| formula | symmetry | case | theory | net magnetic moment [μB/atom] |
|---|---|---|---|---|
| hexagonal AlNi6Ta | P6_3/mmc, #194 | - | PBE | 0.00 |
| rhombohedral CuNi2Co2 | R-3m, #166 | under biaxial strain of +3% in the (0001) plane, other dimensions fixed | PBEsol | 0.91 |